Calculated properties

SnZnCuLiS2Se2 [P1, no. 1] | MACE-MPA-0 (machine-learned potential) | Hill-averaged shear modulus G_H 20.86 GPa | E_Hill 54.28 GPa | maximum zone-centre phonon frequency ω_max of the modelled cell 372.9 cm-1 | mixing enthalpy with respect to C2 Cu2ZnSnS2Se2 and C2 Li2ZnSnS2Se2 4.501 meV atom⁻¹ | Poisson's ratio (Hill) 0.301 | v_L (polycrystal) 4.098 km/s
AuRb4Cl3 [Pm-3m, no. 221] | r2SCAN | mean atomic volume 37.6 Å³ per atom
WRb3O3F3 [R3, no. 146], sheared by +1.5% between the [1-100] and [11-20] axes | HSE06+BSE | electron–hole binding energy of the lowest direct excitonic state 3.292 eV | lowest optically allowed excitonic transition energy 4.321 eV | n at 589 nm including e–h interaction 1.675
CuAuCs4As2 [C2/m, no. 12], under uniaxial strain of -0.75% in the [100] direction | HSE06 | calculated E_g^dir 1.756 eV
Rb2GeF4Br2 [I4/mmm, no. 139] | SevenNet-0 (machine-learned potential) | mean atomic volume 26.0 Å³ per atom
AuRb3CsICl2 [Pm, no. 6] | PBEsol+D3(BJ) (remark: doubtful) | directionally averaged hole effective mass (harmonic mean) 1.617 m0
ordered In0.75Ga0.25N [I-42m, no. 121] | B3LYP | calculated VBM–CBM gap 1.29 eV
BaLa2Mn [R3m] | PBEsol | lowest zone-center optical phonon frequency (negative if imaginary) 20.78 cm-1
WNbTe4 [Cm, no. 8] | rVV10 | incompressibility 47 GPa
Ru2LaGeP [I4mm, no. 107], -1% isotropic strain within the (001) plane | BLYP | density of states within about 0.2 eV of the Fermi energy 0.467 states/eV per atom
Mg2SiGeP4 [I-4, no. 82] | AM05 | lowest zone-center optical phonon frequency (negative if imaginary) 108.6 cm-1
rhombohedral As2Te3, +0.8% isotropic strain within the (0001) plane | LDA | calculated VBM–CBM gap 0.00 eV [experiment: unstrained As2Te3 (monoclinic, C2/m): band gap = 1.0 eV (0 K)]
ordered Ga0.2Al0.8P [I-4, no. 82], +1% isotropic strain within the (110) plane | r2SCAN | calculated E_g^dir 2.297 eV
SnCdK2S4 [I-42m, no. 121], P = 4.5 GPa | PBEsol (remark: without LO-TO splitting) | maximum zone-center phonon frequency (no LO-TO splitting) 364 cm-1
Al2GaN3 [I-4m2, no. 119], -4.5% axial strain along [001] at fixed cross-section | PBEsol | total (electronic + ionic) dielectric constant 8.6
SnLa4Se3 [I4/mmm, no. 139] | HISS | mean atomic volume 30.2 Å³ per atom